Simulation summary

We ran HSE12s on tetragonal Sr2TiMoO6 (P4/mmm, #123) (remark: doubtful: a missing or small moment may come from starting with too little spin, or none) and found that its volume is 12 Å³/atom.

We ran HSE06 hybrid DFT on neutral Pt_Cu (next to 9 Cu and 4 Pt) in tetragonal PtAgCu3 (I4mm, #107) (25-atom cell, from the pure elements) (remark: doubtful: it includes the strain energy of another functional's geometry) and found that its formation energy is 0.0 eV.

We ran HSE06+D3(BJ) on rhombohedral Sb2Te3 (R-3m) and found that its calculated widest gap near the Fermi level is 0.357 eV and its calculated gap between filled and empty levels is 0.357 eV. When it is measured, the band gap is 0.3 eV (rhombohedral).

When orthorhombic CsRbInBr5 (Pmmm, #47) is calculated with PBEsol+D3, the bulk modulus is 17 GPa.

We ran r2SCAN meta-GGA on Cl_Se (site 1 of 2) in rhombohedral Sc8As3PSe4 (R-3m, #166) (1 in 8) and found that its density of states within about 0.4 eV of the Fermi level is 0.424 states/eV per atom.

When a slab model of the (010) surface of indium bismuthide (InBi) (about 8 Å thick (on the ordered crystal's own axes), with Ga for the outermost In) is calculated with HSE06 hybrid DFT (remark: doubtful), the density of states within about 0.2 eV of the Fermi level is 0.458 states/eV per atom.

When neutral V_S (site 1 of 3) in monoclinic Ge7S3Se4 (Cm, #8) (42-atom cell) is calculated with DFT-LDA, the calculated gap between filled and empty levels is 0.108 eV.

When neutral Vac_C (next to 6 Ta) in rhombohedral HfTa2VC3 (R3m, #160) (28-atom cell) is calculated with MS1, the density of states within about 0.4 eV of the Fermi level is 0.487 states/eV per atom.